DFT (r2SCAN) gives HfScAl (P63/mmc) a mass density of 6.815 g cm⁻³, a mean nearest-neighbor separation of 2.865 Å, a cell parameter a of 4.853 Å, a c of 5.983 Å and an avg. NN distance at the Sc site (14 neighbors) of 3.150 Å.